Compound; Symmetry; System; Functional; Work function [eV]
Rh2Te; I4/mmm; (101) surface; DFT-r2SCAN; 4.5
Al1 Ca2 Ge1 O6; P21/c, No. 14; (10-2) surface; r2SCAN+rVV10; 6.3
Li1 Si1 Y1; P63/mmc, No. 194; (11-28) surface; DFT-PBEsol; 3.1
Sb1 Te5; P2/m, No. 10; (10-2) surface; r2SCAN+rVV10; 4.9
Al1 Co4 Mn2 Sn1; R-3m, No. 166; (11-26) surface; DFT-r2SCAN; 4.1
Ag1 Cu1 O2; P21/c, No. 14; (001) surface; DFT-r2SCAN; 5.5
B6 Y2 Zr1; P6/mmm, No. 191; (11-26) surface; DFT-r2SCAN; 3.2
As2 Sc3 Te1; P63/mmc, No. 194; (0001) surface; DFT-r2SCAN; 4.6
C7 Cr9 N2; Immm, No. 71; (110) surface; DFT-r2SCAN; 4.3
NiP; Pbca; (001) surface, no spin; DFT-r2SCAN; 5.2
alpha-ZrSi; -; (210) surface; DFT-r2SCAN; 4.1
C1 N1 Ta4; C2/m, No. 12; (40-1) surface; DFT-r2SCAN; 3.8